Simulation summary

Cu2Au4AlSb in R-3m was studied in DFT-r2SCAN, where its orbital-resolved DOS at E$_{F}$ for Cu 3d (eV⁻¹ per Cu atom) equals 0.11, its orbital-resolved DOS at E$_{F}$ for Au 5d (eV⁻¹ per Au atom) equals 0.089, its orbital-resolved DOS at E$_{F}$ for Al 3p (eV⁻¹ per Al atom) equals 0.31, its orbital-resolved DOS at E$_{F}$ for Sb 5s (eV⁻¹ per Sb atom) equals 0.037 and its orbital-resolved DOS at E$_{F}$ for Sb 5p (eV⁻¹ per Sb atom) equals 0.56.
Within DFT-r2SCAN, LaNi2Si2 in P4/nmm is found to have an orbital-resolved DOS at E$_{F}$ for La 5d (eV⁻¹ per La atom) of 0.77, an orbital-resolved DOS at E$_{F}$ for La 4f (eV⁻¹ per La atom) of 0.082, an orbital-resolved DOS at E$_{F}$ for Ni 3d (eV⁻¹ per Ni atom) of 0.61 and an orbital-resolved DOS at E$_{F}$ for Si 3p (eV⁻¹ per Si atom) of 0.43.
NbRh$_{2}$Pt$_{6}$ in #12 was studied in DFT-r2SCAN, where its orbital-resolved DOS at E$_{F}$ for Nb 4d (eV⁻¹ per Nb atom) equals 0.32, its orbital-resolved DOS at E$_{F}$ for Rh 4d (eV⁻¹ per Rh atom) equals 1.51 and its orbital-resolved DOS at E$_{F}$ for Pt 5d (eV⁻¹ per Pt atom) equals 0.95.
WFe$_{2}$Pt$_{3}$ in #123 was studied in DFT-r2SCAN, where its orbital-resolved DOS at E$_{F}$ for W 5d (eV⁻¹ per W atom) equals 0.63, its orbital-resolved DOS at E$_{F}$ for Fe 3d (eV⁻¹ per Fe atom) equals 0.58 and its orbital-resolved DOS at E$_{F}$ for Pt 5d (eV⁻¹ per Pt atom) equals 0.22.
Sc$_{3}$Zr$_{2}$Ag in #123 was studied in DFT-r2SCAN, where its orbital-resolved DOS at E$_{F}$ for Sc 3d (eV⁻¹ per Sc atom) equals 0.95, its orbital-resolved DOS at E$_{F}$ for Zr 4d (eV⁻¹ per Zr atom) equals 1.12 and its orbital-resolved DOS at E$_{F}$ for Ag 4d (eV⁻¹ per Ag atom) equals 0.036.
Within DFT-r2SCAN, Ca$_{2}$Pd$_{4}$ZnGe$_{3}$ in #115 is found to have an orbital-resolved DOS at E$_{F}$ for Ca 3d (eV⁻¹ per Ca atom) of 0.39, an orbital-resolved DOS at E$_{F}$ for Pd 4d (eV⁻¹ per Pd atom) of 0.29, an orbital-resolved DOS at E$_{F}$ for Zn 3d (eV⁻¹ per Zn atom) of 0.010, an orbital-resolved DOS at E$_{F}$ for Ge 4s (eV⁻¹ per Ge atom) of 0.047 and an orbital-resolved DOS at E$_{F}$ for Ge 4p (eV⁻¹ per Ge atom) of 0.64.
Y$_{6}$CP$_{2}$ in #14 was studied in DFT-r2SCAN, where its orbital-resolved DOS at E$_{F}$ for Y 4d (eV⁻¹ per Y atom) equals 0.52, its orbital-resolved DOS at E$_{F}$ for C 2p (eV⁻¹ per C atom) equals 0.10 and its orbital-resolved DOS at E$_{F}$ for P 3p (eV⁻¹ per P atom) equals 0.053.
Within r2SCAN+rVV10, HgCdTeSe in #160 is found to have an orbital-resolved DOS at E$_{F}$ for Hg 5d (eV⁻¹ per Hg atom) of 0.001, an orbital-resolved DOS at E$_{F}$ for Cd 4d (eV⁻¹ per Cd atom) of 0.00, an orbital-resolved DOS at E$_{F}$ for Te 5s (eV⁻¹ per Te atom) of 0.00, an orbital-resolved DOS at E$_{F}$ for Te 5p (eV⁻¹ per Te atom) of 0.008 and an orbital-resolved DOS at E$_{F}$ for Se 4p (eV⁻¹ per Se atom) of 0.001.
Within DFT-r2SCAN, ZrV$_{6}$P$_{4}$ in #187 is found to have an orbital-resolved DOS at E$_{F}$ for Zr 4d (eV⁻¹ per Zr atom) of 0.53, an orbital-resolved DOS at E$_{F}$ for V 3d (eV⁻¹ per V atom) of 0.75 and an orbital-resolved DOS at E$_{F}$ for P 3p (eV⁻¹ per P atom) of 0.076.
Within DFT-r2SCAN, Mg$_{4}$Cu in #87 is found to have an orbital-resolved DOS at E$_{F}$ for Cu 3d (eV⁻¹ per Cu atom) of 0.049.
Within DFT-r2SCAN, TiPd$_{4}$ in #87 is found to have an orbital-resolved DOS at E$_{F}$ for Ti 3d (eV⁻¹ per Ti atom) of 2.06 and an orbital-resolved DOS at E$_{F}$ for Pd 4d (eV⁻¹ per Pd atom) of 0.47.
YScRuPt in F-43m was studied in DFT-r2SCAN, where its orbital-resolved DOS at E$_{F}$ for Y 4d (eV⁻¹ per Y atom) equals 0.22, its orbital-resolved DOS at E$_{F}$ for Sc 3d (eV⁻¹ per Sc atom) equals 0.23, its orbital-resolved DOS at E$_{F}$ for Ru 4d (eV⁻¹ per Ru atom) equals 0.37 and its orbital-resolved DOS at E$_{F}$ for Pt 5d (eV⁻¹ per Pt atom) equals 0.27.